Q: What does DFT-HSE06 give for a Ge dangling bond (backed by three Ge) with added OH near the interface of HfO2 on Ge(001) (0.6 Å into the Ge from interface 2, the lower (001) face of Ge against HfO2) (remark: one site in one model; one charge is only metastable; a lower structure may be missing; the passivant also bonds to other atoms; the passivant doesn't stay bonded at the defect; the defect moves or rebonds away from this site; a nearby site is lower; a lower state of another sort isn't counted; its depth differs with its charge; this method missed its lab check)?
A: The trap energy E_T − E_V for the 0/-2 transition, referenced to the Ge valence band is 1.05 eV.

Q: What does DFT-r2SCAN give for interstitial H near the GeO2/Ge(111) interface (z = 2.2 Å into a-GeO2 (z = 0 at interface 1), nearest bonded atoms 1 O at q = +1 and 1 O at q = -1) (remark: one site in one model; a metastable level in HSE06; includes a wider rearrangement of the stack; the H stays a proton, with its electrons on the stack's own atoms; the same calculation in HSE06 missed its lab check)?
A: The trap energy E_T − E_V for the 0/-1 transition, referenced to the Ge valence band is 0.20 eV.